Q: What does DFT-HSE06 give for NaBaLaBr6 (P3)?
A: The calculated E_g^dir is 5.150 eV.

Task: estimate the DFT-HSE06 result for Mg1 O5 Sn2 (Cmcm).
Answer: calculated E_g^dir 3.764 eV

Q: What does DFT-HSE06 give for Lu1 O3 Y1 (P21/m) (constrained to the LaYO3 lattice)?
A: The calculated E_g^dir is 4.416 eV.

Q: What does r2SCAN0 give for Ge1 S2 (Ibam) (constrained to the SiS2 lattice)?
A: The calculated E_g^dir is 4.110 eV.